| Formula | Space group | Case | Method | Remark | Result |
|---|---|---|---|---|---|
| orthorhombic PbCdMg₂ | Pmm2 | under biaxial strain of -1% in the (100) plane | GGA-PBE | doubtful: the k-mesh, or the interpolation on it, may be too coarse | D(E) averaged from about 0.2 eV below to about 0.2 eV above EF 0.358 states/eV per atom; Fermi-surface average of vF 9.629 10⁵ m/s |
| trigonal GaIn₅Te₂Se₄ | P3m1 | under uniaxial strain of +1.5% in the [112̄0] direction | HSE06@PBE | doubtful: the gap is so narrow that the bands may be crossed or inverted | theoretical bandgap energy 0.0 eV |
| rhombohedral ordered Hf₀.₅Zr₀.₅Mo₂N₃ | R3 | under biaxial strain of -1.6% in the (0001) plane | GGA-PBE | - | V/N 10 A^3/atom |
| Al2TeSe | P63mc | - | r²SCAN+D3(BJ) | - | V/N 28 A^3/atom |
| Sr2MgWO6 | P4/mcc | - | GGA-PBE | - | formation energy per atom -2.7 eV/atom |
| BiSbSe3 | - | sheet, +1% biaxial strain in its plane | PET-MAD-S 1.6 (machine-learned potential) | - | lowest optical-branch frequency at the BZ center (negative for an imaginary mode) 40.08 cm⁻¹ |
| Fe2CoPd3Ni2 | Pmmm | - | LDA | - | spin polarization near EF -54.62 %; largest atomic spin magnetic moment 2.853 Bohr magnetons |
| monoclinic In₂AuNi | C2/m | - | GGA-PBEsol | - | cell parameter a 10.76 Å; length of lattice vector b 9.025 Å; cell length c 5.423 Å; calculated density 10.38 g/cm^3; mean distance to the closest neighbouring atom 2.650 Å; β (conventional cell) 117.8 ° |
| hexagonal ordered Si₀.₅Ge₀.₅ | P6₃/mmc | - | GGA-PBE | - | D(E) averaged from about 0.2 eV below to about 0.2 eV above EF 0.371 states/eV per atom; Fermi-surface average of vF 11.17 10⁵ m/s; energy relative to the R3̄m phase 335.8 meV atom⁻¹ |
| SnGe | Imm2 | +1% uniaxial strain along [010] | MACE-MPA-0 (machine-learned potential) | - | ΔE vs. the undeformed cell 0.400 meV atom⁻¹; σ_uniaxial (tensile > 0) 0.438 GPa |
| orthorhombic ordered In₀.₈Ga₀.₂P₀.₄As₀.₆ | Imm2 | under biaxial strain of +2% in the (100) plane | GGA-PBEsol | - | V/N 27 A^3/atom |
| BaSrTi2O6 | Amm2 | - | RPBE | - | formation energy per atom -3.2 eV/atom |
| monoclinic PbK₂GeO₄ | C2 | - | WC | - | effective mass of electrons 1.37 m_e |
| hexagonal Sc₂MgC₂ | P6̄m2 | under biaxial strain of +1% in the (0001) plane | GGA-PBE | without LO-TO splitting | highest phonon wavenumber at q = 0 (without LO–TO splitting) 579 cm⁻¹ |
| SnGe3 | P-3m1 | +1.6% biaxial strain in the (0001) plane | PET-OMat-S (machine-learned potential) | - | V/N 28 A^3/atom |
| monoclinic MoAs₂ | C2/m | under +3.6% shear between [001] and [010] | GGA-PBEsol | - | D(E) averaged from about 0.2 eV below to about 0.2 eV above EF 0.338 states/eV per atom; ΔE vs. the undeformed cell 5.223 meV atom⁻¹; shearing stress 2.768 GPa |